DFT results

- Hf3FeCo8 (R3m): r²SCAN shear modulus 78 GPa, E-modulus 204 GPa
- intermetallic Fe4Pt (No. 87): r²SCAN maximum atomic magnetic moment μ_max 2.96 μB, μ0M 2.20 T, spin polarization ratio at the Fermi energy (absolute value) 54 %, magnetic energy difference ΔE = E_other − EFM (lowest-energy other order) 128 meV per magnetic atom
- SmPt2Si2 (P4/nmm), (103) surface: r²SCAN work function Φ 4.17 eV
- HfWO4 (Cmmm): r²SCAN (remark: the magnetic order is undecided) total magnetic moment per atom 0.00 μB per atom